Within r²SCAN+rVV10, sulfur [P3₁21, #152] is found to have a ρ of 2.24 g/cm^3 and an E_coh of 3.05 eV per atom. Experiment gives S (Fddd) a cohesive energy of 277 kJ/mol. Experiment gives S (rhombic α, Fddd) a density of 2.07 g/cm³ (293 K).
AgCl₃Cs [I4/mmm, #139] was studied in HSE06+D3, where its computed smallest direct gap equals 0.35 eV and its ρ equals 4.16 g/cm^3.
Within r²SCAN+U+rVV10, CuF₁₄Na₂V₂ [P1̄, #2] is found to have a highest magnetic moment on any atom of 0.77 Bohr magnetons and a volume magnetization μ0M of 0.00 T.
cubic double perovskite Sr2MgTeO6 [Fm-3m] was studied in r²SCAN, where its volume equals 12.4 Å3/atom.
H₈N₂O₅S₂ [P1, #1] (nonmagnetic calculation) was studied in r²SCAN+D4, where its computed smallest direct gap equals 4.42 eV.
Within r²SCAN, Mn₄PbSb₃ [P6̄m2, #187] is found to have a highest magnetic moment on any atom of 3.92 Bohr magnetons, a volume magnetization μ0M of 0.97 T, an absolute spin polarisation at the Fermi level of 12 % and a FM stabilisation energy against the most favourable competing order of 10 meV per magnetic atom.
sodium selenate [I4̄2d, #122] was studied in GGA-PBE, where its total magnetic moment per atom equals 0.00 Bohr magnetons per atom.
CaFeO₅V [C2/c, #15] was studied in r²SCAN, where its ρ equals 3.85 g/cm^3 and its E_coh equals 5.77 eV per atom.
CoMnO₆Sm₂ [P2₁/c, #14] was studied in r²SCAN+U, where its volume equals 11.4 Å3/atom.
B₈CrZr [Pmmm, #47] was studied in r²SCAN, where its ρ equals 4.05 g/cm^3, its formation energy with respect to competing phases equals 421 meV atom⁻¹, its E_coh equals 5.90 eV per atom and its DOS at the Fermi level equals 0.27 per eV per atom.
Within G0W0@r²SCAN, CrO₆SbSr₂ [C2/m, #12] is found to have a smallest direct QP gap between same-spin bands from single-shot GW on r2SCAN of 3.43 eV, a spin splitting of the conduction band edge (r2SCAN+G0W0) of 0.00 eV, a G₀W₀(r²SCAN) bandgap of 3.43 eV and a VBM spin splitting from G0W0 with an r2SCAN starting point of 0.00 eV.
Within GGA-PBE, magnesium dichromate [P4₂/m, #84] is found to have a volume of 32.2 Å3/atom.
As₂Fe₃Mn [P4mm, #99] was studied in r²SCAN, where its formation energy equals -0.15 eV per atom.
Hf₂N₄Ti [Fd3̄m, #227] was studied in an optimally tuned hybrid (PBE-based), where its tuned short-range Hartree–Fock exchange fraction equals 16.2 % and its quadratic spread of the Wannier function used to tune the functional equals 1.83 Å².
Within r²SCAN+rVV10, CrHf₂Mn₂N₅ [P1, #1] is found to have a formation energy of -1.28 eV per atom.
Within r²SCAN, Hg₂Li₃O₁₂Re₃ [I4̄m2, #119] is found to have a formation energy of -1.76 eV per atom.